Calculated properties

| Crystal | System | Functional | Remark | Core-level C 1s binding-energy shift (relative to C bonded to 3 H and N in gaseous Hf(NEtMe)4, a mean over 4 such atoms) [eV] |
|---|---|---|---|---|
| α-cristobalite SiO2(101) surface with 4.9 single silanol groups per nm² | C atom (in C7H19HfN2O; bonded to 3 H and N; 3.1 Å above the adsorbate-free surface's top heavy atom) of the adsorbed product of the step O-Hf(NEtMe)3* + MeOH → O-Hf(NEtMe)2(OMe)* + HNEtMe (earlier: Hf(NEtMe)4 binds at O-H and loses NEtMe as HNEtMe), θ = 0.61 nm⁻² | HSE06 ΔSCF on r2SCAN+rVV10 geometries | not checked against measurements; the product may have lower forms | 0.31 |